formula	space group	system	theory	bulk modulus K [GPa]	experiment
SrPbSSe	R3m	-	DFT (LDA)	57	-
YRh2GaSi	P4/nmm	-	MACE-MPA-0 (machine-learned potential)	129	-
SrLi2Pd	Cmcm	-	MACE-MPA-0 (machine-learned potential)	26	-
Pt3Ni2Al	Cmmm	-	DFT-PBEsol	235	-
TiIn7	Fm-3m	-	DFT-HSE06	57	-
Ti3Co5Al2	P4/mmm	-	PET-OMat-S (machine-learned potential)	163	-
Ga4Al3N4As3	Imm2	-	DFT-PBEsol	121	-
Hg4SeSTe2	I-4	-	Stillinger-Weber (force field)	49	-
Ta6AlGaP	P-6	-	MACE-MPA-0 (machine-learned potential)	200	-
Fe5RuPd4	Cmmm	-	MACE-MPA-0 (machine-learned potential)	165	-
CaAg6Ge2	P4/mmm	-	DFT-HSE06	75	-
Cr2TaZrC4	P2/m	same cell size and shape as Cr2TaNbC4	DFT-PBEsol	298	-
SnS2	Fd-3m	-	DFT-PBEsol	41	SnS2 (berndtite, P-3m1): bulk modulus = 29 GPa (single crystal, isothermal, linear P-V fit to 5 GPa, static compression)
Cr3Co	Pm-3n	-	DFT-PBEsol	276	-
LiNbRuSi	F-43m	-	DFT-r2SCAN	190	-
Ba2PtNiSe6	Fm-3m	-	DFT-PBEsol	72	-